{"formula": "SrSnP", "sg": "P2₁/m, #11", "xc": "DFT (PBEsol)", "atomic volume [A^3/atom]": 27.2}
{"formula": "Ag4Ti2S2Te3Se", "sg": "P1", "xc": "DFT-LDA", "atomic volume [A^3/atom]": 23.8}
{"formula": "SrMoIr", "sg": "P4/nmm, #129", "xc": "DFT-LDA", "atomic volume [A^3/atom]": 23.0}
{"formula": "BeZn₃S₃Te", "sg": "P3m1, #156", "xc": "BEEF-vdW", "atomic volume [A^3/atom]": 21.2}